Calculated properties

[r2SCAN] CTa (Fm-3m), interstitial F, most stable configuration, F on the site of a displaced C atom, 6 Ta and 4 C neighboring F, host C left off lattice positions, F from HF with H2 evolution (remark: not checked against measurements): dissolution energy neglecting zero-point vibrations = 5.39 eV, zero-point-corrected energy of solution ΔE_sol = 5.33 eV
[transition-state theory on r2SCAN+rVV10] clean Cu(111) surface, benzenethiol adsorbed, 0.88 nm² of surface per supercell: Arrhenius desorption activation energy of the intact molecule at 250 °C = 1.07 eV, log10 A (s⁻¹), molecular desorption, 250 °C = 17.1, 150 °C rate constant for desorption as the intact molecule, as log10(k/s⁻¹) = 4.4, 250 °C rate constant for desorption as the intact molecule, as log10(k/s⁻¹) = 6.8, 350 °C rate constant for desorption as the intact molecule, as log10(k/s⁻¹) = 8.5, 450 °C rate constant for desorption as the intact molecule, as log10(k/s⁻¹) = 9.6
[CCSD(T)//ωB97X-D3(BJ)] protonolysis reaction TiF4(g) + HCOOH(g) → Ti(HCOO)F3(g) + HF(g) (remark: the same calculation in ωB97M-V missed its lab check on transition metals' reaction enthalpies): H(products) − H(reactants) at 298 K = 24.5 kJ/mol
[ωB97M-V/SMD//B3LYP-D4 with no outer waters] aqueous species Fe(C2H7O7P2)(H2O)4²⁺, octahedral, sextet, ligand bound by 2 phosphoryl O, protonated at alcohol O and phosphoryl O ×3; ligand, in any protonation state: 1-hydroxyethane-1,1-diphosphonate: partial charge on Fe from IAO population analysis = 1.98 e, intrinsic atomic orbital charge on the 1-hydroxyethane-1,1-diphosphonate ligand = -0.48 e, average IAO charge per water ligand = 0.12 e, net atomic charge of the most positive H from IAO population analysis = 0.460 e, Fe spin population = 4.38
[ωB97M-V//r2SCAN+rVV10] SiCl4 on Si-H-terminated α-cristobalite SiO2(101) (4.9 Si-H per nm²), non-dissociative adsorption, θ = 0.61 nm⁻² (remark: not checked against measurements): adsorption energy, defined as E(adsorbate/surface) − E(surface) − E(free adsorbate) = -0.37 eV
[scalar-relativistic LDA] pair of neutral Al and Si atoms in vacuum, state: lowest found, energy reference: free atoms (remark: not checked against measurements): E_int at R = 0.125 Å = 9364.6 eV, E_int at R = 0.15 Å = 6899.1 eV, E_int at R = 0.2 Å = 4057.0 eV, E_int at R = 0.25 Å = 2550.3 eV, E_int at R = 0.3 Å = 1696.5 eV, E_int at R = 0.35 Å = 1189.9 eV
[HSE06 on r2SCAN+rVV10 geometries] antipolar orthorhombic (Pbca) HfO2 with W on 12.5% of the cation sites and compensating vacancies on 6.25% of the cation sites, stress-free, one quasi-random Hf26W4O64 cell (remark: not checked against measurements): theoretical E_gap (counting any defect levels) = 3.8 eV
[PBEsol on r2SCAN+rVV10 geometries] a free-standing (010) film of 6 cation layers cut from monoclinic (P21/c) Hf0.5Zr0.5O2, Hf and Zr in alternate planes, with 1 × (O replaced by 2 F) on each face per 27 Å² cell (remark: not checked against measurements): surface energy per unit area (mean of both faces, relative to the crystal and free HF and H2O at 0 K) = 0.2 J m-2, E_form referenced to monoclinic P21/c bulk and free molecular HF and H2O at 0 K = 67.5 meV per cation, ΔE per O → 2 F exchange vs. the bare slab (HF in, H2O out, negative if favorable) = -1.909 eV, magnitude of the vacuum-level step across the film = 0.24 eV
[r2SCAN+rVV10] polar orthorhombic HfO2 (space group Pca2₁), (011) film, +1% epitaxial strain (remark: not checked against measurements): lattice constant a = 5.283 angstrom, lattice constant b = 5.020 angstrom, c-axis lattice constant = 5.052 angstrom
[one-shot HSE06 on r2SCAN+rVV10 orbitals and geometries] vacuum-separated Hf0.5Zr0.5O2 (001) slab containing 6 cation planes and constructed from the non-centrosymmetric orthorhombic structure (space group Pca2_1), polar axis c, Hf and Zr in alternate planes, 1×2 cell, with 2 × (OH⁻ added on the positive face and H⁺ added on the negative face), doped with 1 Sr for Hf and 1 O vacancy per 53 Å² cell, dopants in the outermost cation layer at the polarization's positive face (remark: not checked against measurements; includes a lasting rearrangement of the host): ΔE_sol (host + rock-salt SrO → doped host + monoclinic HfO2) = -1.323 eV per Sr
[scalar-relativistic r2SCAN] pair of neutral Fe and Pb atoms in vacuum, collision: head-on, energy: CM frame, electronic state: lowest found (remark: not checked against measurements): minimum internuclear distance at a collision energy of 300 eV = 0.896 angstrom, minimum internuclear distance at a collision energy of 1000 eV = 0.661 angstrom, minimum internuclear distance at a collision energy of 3000 eV = 0.4819 angstrom
[B2GP-PLYP-D3(BJ)//ωB97X-D3(BJ)] gas-phase ion-pair formation e⁻ + AlMe(nBu) → Al(nBu)⁺ + CH3⁻ + e⁻ (remark: not checked against measurements): thermodynamic threshold energy at 0 K = 9.06 eV
[B3LYP-D4/C-PCM] the second transition state in the aqueous cleavage of the Si-N bond of Si(OH)3-NHSi(CH3)3 (a cluster model of SiCN) by F⁻, 3 further explicit waters, etchant at 1 mol/L, associative path; at this point: H transfer: r(Si–N_leaving) = 1.876 angstrom, absolute value of the imaginary frequency = 1084 cm⁻¹
[r2SCAN] substitutional Al on the Hf site in the TiN(001)/m-HfO2(010)/TiN(001) MIM stack, O-rich by 7.5 per nm², in m-HfO2, 3.4 Å from the outermost atomic plane of the electrode at interface 1, coordinated by 7 O, 9.4×10¹³ cm⁻² (remark: one site in one model; the defect moves or rebonds away from this site): Bader charge transfer from defect to electrode, in electrons gained by the electrode = -0.32, minimum bond length at the Al atom (Al–O bond) = 1.82 angstrom, Bader charge of the Al atom = 2.59 e
[optB88-vdW//rev-vdW-DF2] RuH(PF3) adsorbed on Al-terminated RuAl(100) (remark: the same calculation in rev-vdW-DF2 missed its lab check): formation energy (reference phases: Ru(s), HF(g), PH3(g), H2(g)) = -2.67 eV
[B2GP-PLYP-D3(BJ)//ωB97X-D3(BJ)] gas-phase dissociation ZnMe2(SMe2) → ZnMe2 + Me2S (remark: not checked against measurements): BDE at 0 K = 0.23 eV
[PBEsol + Boltzmann transport with a constant mean free path] CInY3 (Pm-3m), cell and coordinates from the r²SCAN meta-GGA (remark: not checked against measurements; its Fermi surface is small, so slight doping could change this greatly): transverse ordinary magnetoresistance Δρ/ρ0 (three-axis mean, B × mean free path = 100 T·nm) = 7.4 %, transverse ordinary magnetoresistance Δρ/ρ0 (three-axis mean, B × mean free path = 1000 T·nm) = 190 %, orbital magnetoresistance with field parallel to current (average of three axes, B times mean free path = 100 T nm) = 0.87 %, orbital magnetoresistance with field parallel to current (average of three axes, B times mean free path = 1000 T nm) = 5.8 %
[LAK on r2SCAN geometries] amorphous indium-zinc oxide (1:3 In:Zn), O atom (bonded to 2 In and 2 Zn; 3.69 Å from the defect) at interstitial H (charge +1; as a hydroxyl; nearest metals Zn at 2.4 Å, Zn at 2.4 Å, Zn at 2.5 Å, Zn at 2.9 Å and Zn at 2.9 Å) (remark: such values missed their lab check; a learned potential made the glass): ¹⁷O QCC (C_Q) = 2.41 MHz
[ωB97M-V//ωB97X-D3(BJ)] gas-phase ion-pair formation e⁻ + BH(OMe) → BH⁻ + OCH3⁺ (rearranged) + e⁻ (remark: not checked against measurements): thermodynamic threshold energy at 0 K = 12.03 eV
[HSE06 (relaxed in HSE06) + transition-state theory with r2SCAN prefactors] O-site vacancy in amorphous quaternary In–Ga–Zn–O, In:Ga:Zn = 5:1:6, number of atoms: 162, sample index: 5 (remark: a learned potential made the glass; not checked against measurements): log10 defect diffusivity (cm²/s), 100 °C, EF at conduction band minimum, trapping at q = 0 = -15.5, log10 defect diffusivity (cm²/s), 200 °C, EF at conduction band minimum, trapping at q = 0 = -12.4, log10 defect diffusivity (cm²/s), 300 °C, EF at conduction band minimum, trapping at q = 0 = -10.5, log10 defect diffusivity (cm²/s), 400 °C, EF at conduction band minimum, trapping at q = 0 = -9.1
[DD-r2SCAN] sinoite (N2OSi2), vacancy–H complex (V_{N}–H_{i}), charge-state-specific ground-state geometry (remark: not checked against measurements): lowest principal value of the force dipole tensor at defect charge q = -2, Fermi level at the top of the valence band (positive when it dilates the crystal) = -12.9 eV, intermediate principal value of the elastic dipole tensor (positive = expansive) for charge state -2, Fermi level at the VBM = 11.1 eV, largest principal elastic dipole component, q = -2, Fermi level referenced to and set at the VBM (positive sign for lattice dilation) = 18.6 eV
[r2SCAN] diamond cubic Si, substitutional Ag, net spin moment: 2 μB for charge +1, 1 μB for charge 0 (remark: the spin is unsure): ΔQ (+1/0) = 0.96 amu^½ Å, max. atomic displacement, +1/0 = 0.06 angstrom
[r2SCAN] Rh (Fm-3m), Al–vacancy complex (Al_{Rh}–V_{Rh}), at the lowest point of the migration energy curve (remark: a rival form or path lies close; the same calculation in PBEsol missed its lab check): relaxation volume ΔV_rel = -4.9 Å³
[DD-RSH-CAM] β-N4Si3 (P6_3/m), Si-site Mn (remark: this method missed its lab check on levels): PL band width W(300 K) for electron capture by the -1 state = 0.75 eV
[LAK + Boltzmann transport with a constant mean free path] GaHf2 (I4/mcm), cell and coordinates from the r²SCAN meta-GGA (remark: the same calculation in r2SCAN missed its lab check): apparent carrier conc. n_Hall at 295 K (from magnitude of avg. RH) = 3.09 ×10²² cm⁻³, Hall mobility per nm of mean free path at 295 K = 1.68 cm²/Vs
[transition-state theory on ωB97M(2)//PBE0-D3(BJ)] the gas-phase reaction W(O)HCl3 → WOCl2 + HCl (remark: not checked against measurements; the products need a change of spin): log10(k∞/s⁻¹) at 200 °C = -5.0, log10(k∞/s⁻¹) at 300 °C = -1.6, log10(k∞/s⁻¹) at 400 °C = 0.8
[LAK on r2SCAN geometries] amorphous indium-gallium oxide (3:1 In:Ga), O atom (bonded to 2 In and 1 Ga at 1.88 to 2.28 Å), defect-free quenched configuration #3 (remark: such values missed their lab check; a learned potential made the glass): ¹⁷O QCC (C_Q) = 3.69 MHz
[r2SCAN+rVV10] wurtzite AlN doped with Ge (12.5% of cation sites), charge-compensated by cation vacancies (4.17% of cation sites), cell and ions relaxed to zero stress, single Al40Ge6N48 SQS cell: mean Z*⊥(Al), perpendicular to c = 2.56 e, average Born effective charge of Al along the c axis = 2.71 e, mean Z*⊥(Ge), perpendicular to c = 3.04 e, average Born effective charge of Ge along the c axis = 3.19 e, mean Z*⊥(N), perpendicular to c = -2.51 e, average Born effective charge of N along the c axis = -2.66 e
[HSE06 on r2SCAN geometries] In-Ga-Zn oxide (amorphous, 1:2:1 metal atomic ratio), In atom (bonded to 5 O and 1 H; to 5 O without the defect; 1.90 Å from the defect) at an O vacancy holding one H (charge +1; as H on metal; the missing O was bonded to 1 In and 2 Ga; nearest metals Ga at 1.9 Å, In at 2.0 Å, Ga at 2.9 Å, In at 3.1 Å and Zn at 3.3 Å) (remark: such values missed their lab check, which had only other elements; a learned potential made the glass; includes a lasting rearrangement of the glass): ¹¹⁵In quadrupolar coupling constant C_Q = 312 MHz
[r2SCAN + spin-orbit coupling] GeHfNi (Pnma), r2SCAN-optimized geometry with lattice parameters b < a < c: G/A (ballistic) across (111) = 0.0695 ×10¹⁵ S/m²
[harmonic transition-state theory on optB88-vdW//rev-vdW-DF2] reaction of Ti(N(CH3)2)2Cl2* with Al(C2H5)2* to give Ti(N(CH3)2)2Cl* and Al(C2H5)2Cl* on Al-terminated γ-TiAl(110) (remark: the same calculation in rev-vdW-DF2 missed its lab check on barriers; a reactant or product has no intact minimum): lg(k_rev/s⁻¹) at 300 °C, site-normalised, unit coverages = 8.1
[TASK] interstitial H near the interface of amorphous Al2O3 on amorphous InGaZn4O7, 4.5 Å into the amorphous Al2O3 from interface 1, bonded to 1 O at charge +1, bonded to 2 Al at charge -1 (remark: one site in one model; a metastable level in HSE06; the same calculation in HSE06 missed its lab check): defect level (0/-1) above EV of a-InGaZn4O7 = 0.84 eV